DFT results

We ran GGA-PBEsol on Ba2Ca2SbBiS (I4mm) (remark: doubtful) and found that its hole mass (harmonic mean over directions) is 0.187 m_e.
We ran LAK on Al₃GaInP₅ (R3m) and found that its hole mass (harmonic mean over directions) is 0.410 m_e.